Simulation summary

TiNbCN in R3m, #160 was studied in r²SCAN, where its formation enthalpy equals -1.22 eV per atom.